Calculated properties

Compound & Space group & Method & Largest atom-resolved magnetic moment [μ_B] & Magnetization [T] & Magnitude of the spin polarisation P at the Fermi energy [%] & Lowest energy among non-FM spin configurations, referenced to FM [meV per magnetic atom] \\
\hline
Ni2Pd13 & P-1 & r²SCAN & 1.26 & 0.36 & 72 & 68 \\